DFT results

When monoclinic intermetallic Mo2PtPd6 (C2/m) is calculated with DFT-PBEsol, the heat of formation is -0.13 eV/atom.

When a neutral selenium vacancy (site 3 of 5) in monoclinic ordered Hf0.2Zr0.8Se2 (C2/m) (30-atom simulation cell) is calculated with DFT (LDA) (remark: doubtful: the moment doesn't fit the electron count, so bands are partly filled on this k-mesh), the net spin magnetisation per cell is 0.802 μB and the largest single-site spin moment (m_max) is 0.229 μB.